monoclinic Y4CTe2 (001) [No. 12], 7.3 Å slab by LDA (remark: doubtful: it includes the strain energy of another functional's geometry) -> specific surface energy 0.64 J/m^2